- hydroxylated monoclinic HfO2(-111) slab carrying 2.3 bridging and 2.3 terminal OH groups per square nanometer, band of the antisymmetric Mo-C stretch of C bonded to Mo and O (mixed with the skeletal bend at Hf bonded to seven O; the higher in wavenumber of 2 such; 2 modes per cell) at the reacting site after the step Mo(CO)6 → Mo(CO)5* + CO, 1.3 nm² cell: GGA-PBEsol (remark: not checked against measurements; the product may have lower forms) infrared band strength per cell for out-of-plane polarisation 3.3 km/mol
- Si(100)-(2×1), with one NH2 and one H on each dimer, and every NH2 on the same side of the row, band of the scissor of NH2 bonded to Si (4 modes per cell) at the reacting site before the step N-H* + HfCl4 → N-HfCl3* + HCl, 1.2 nm² cell: rev-vdW-DF2 (remark: not checked against measurements) infrared band strength per cell for out-of-plane polarisation 37 km/mol
- β-Si3N4(0001) covered with NH2 (6.0 nm⁻²) and NH (6.0 nm⁻²), band of the bend of NH bonded to two Si (the 3rd highest in wavenumber of 3 such; one mode per cell) at the reacting site after the step N-H* + SiMe3Cl → N-SiMe2Cl* + CH4, 1.5 nm² cell: GGA-PBEsol (remark: not checked against measurements; the product may have lower forms; rough, from few k-points) in-plane IR intensity per cell (x + y) 96 km/mol
- hydroxylated bixbyite-type In2O3(111) (3.4 bridging OH nm⁻²), band of the symmetric Hf-Cl stretch of Cl bonded to Hf (one mode per cell) at the reacting site after the step O-H* + HfCl4 → O-HfCl3* + HCl, 1.8 nm² cell: GGA-PBEsol (remark: not checked against measurements; the product may have lower forms; less sure, as it couples to atoms that were held) infrared band strength per cell for out-of-plane polarisation 8.6 km/mol
- alpha-cristobalite SiO2 (101) surface carrying 4.9 × 10¹⁴ single silanols/cm², band of the torsion of OH bonded to Si (one mode per cell) at the reacting site before the step O-HfCl3* + N2H4 → O-HfCl2(NHNH2)* + HCl (earlier: HfCl4 binds at O-H and loses Cl as HCl), 1.6 nm² cell: GGA-PBEsol (remark: not checked against measurements) infrared band strength per cell for out-of-plane polarisation 4.6 km/mol
- hydroxylated α-Al2O3(0001), with 15.3 bridging OH per nm², band of the antisymmetric deformation of CH3 bonded to Si (mixed with the antisymmetric deformation of CH3 bonded to N; 4 modes per cell) at the reacting site after the step O-H* + SiMe2(NMe2)2 → O-SiMe2(NMe2)* + HNMe2, 1.4 nm² cell: GGA-PBEsol (remark: not checked against measurements; the product may have lower forms; rough, from few k-points) in-plane IR intensity per cell (x + y) 12 km/mol
- dimerized 2×1 (100) surface of Si0.5Ge0.5 with one hydrogen atom chemisorbed on each dimer atom, band of the bend of SiH bonded to three Ge (mixed with the bend of SiH bonded to two Ge and Si; 2 modes per cell) at the reacting site before the step Si-H* + Hf(NMe2)4 → Si-Hf(NMe2)3* + HNMe2, 1.2 nm² cell: GGA-PBEsol (remark: not checked against measurements; one random arrangement of the alloy; rough, from few k-points) in-plane IR intensity per cell (x + y) 710 km/mol
- bare Ge(001)-2×1, band of the umbrella of SiH3 bonded to Si (one mode per cell) at the reacting site after the step Si2H6(g) → Si2H5* + H* (at neighbouring atoms of two dimers in one row (bare Ge and bare Ge)), 2.6 nm² cell: rev-vdW-DF2 (remark: not checked against measurements; the product may have lower forms) infrared band strength per cell for out-of-plane polarisation 1.7 km/mol
- clean Si0.75Ge0.25(001)-2×1, band of the umbrella of GeH3 bonded to Si (one mode per cell) at the reacting site after the step GeH4(g) → GeH3* + H* (at the two atoms of one dimer (bare Si and bare Si)), 2.4 nm² cell: GGA-PBEsol (remark: not checked against measurements; the product may have lower forms) infrared band strength per cell for out-of-plane polarisation 75 km/mol
- AlN(10-10), with one NH2 on each top Al and one H on each top N, band of the antisymmetric N-H stretch of weakly hydrogen-bonded NH2 bonded to Al (4 modes per cell) at the reacting site before the step N-H* + Hf(NMe2)4 → N-Hf(NMe2)3* + HNMe2, 0.9 nm² cell: GGA-PBEsol (remark: not checked against measurements; rough, from few k-points) in-plane IR intensity per cell (x + y) 96 km/mol
- GaN(0001) with NH2 and NH3 coadsorbed in a 3:1 ratio and occupying all top-layer Ga sites, band of the wag of NH2 bonded to Ga (mixed with the rock of NH2 bonded to Ga; the highest in wavenumber of 3 such; 6 modes per cell), 1.0 nm² cell: GGA-PBEsol (remark: not checked against measurements; the slab has an unscreened polarization field; rough, from few k-points) in-plane IR intensity per cell (x + y) 550 km/mol
- clean AlAs(110), band of the C-C stretch of CH3 bonded to C (mixed with the rock of CH3 bonded to C; one mode per cell) at the reacting site after the step AsH2C(CH3)3(g) → AsHC(CH3)3* + H* (at two bonded surface atoms (bare Al and bare As)), 1.4 nm² cell: GGA-PBEsol (remark: not checked against measurements; the product may have lower forms; rough, from few k-points) in-plane IR intensity per cell (x + y) 0.0 km/mol